AlN in the zinc blende structure with calcium occupying 6.25% of the cation sites and compensating vacancies at 2.08% of the nitrogen sites (zero pressure, one Al45Ca3N47 SQS) was studied in LDA (remark: not checked against measurements), where its relative energy with respect to the wurtzite phase equals 55.5 meV per formula unit.